Computed values

formula; space group; case; functional; remark; result
Cu2O; Pn-3m; Zn on Cu's site, in the growth that favours it most, with chemical potentials relative to the elements of -1.71 eV for Zn and 0 eV for Cu; r2SCAN with HSE06 band edges; not checked against measurements; "E_form at the VBM (q = +1) 0.66 eV; E_form at the VBM (q = 0) 1.97 eV; defect formation energy with EF halfway between the VBM and CBM 1.68 eV"
4H-silicon carbide; -; Ti-for-C substitution (TiC), Wyckoff position 2b, coordinated by 4 Si at an average distance of 1.88 Å, chemical potentials referenced to the elemental phases (Δμi = 0); DFT-HSE06; "a hybrid suits this metal reservoir poorly; not checked against measurements"; E_form at the VBM (q = -1) 10.48 eV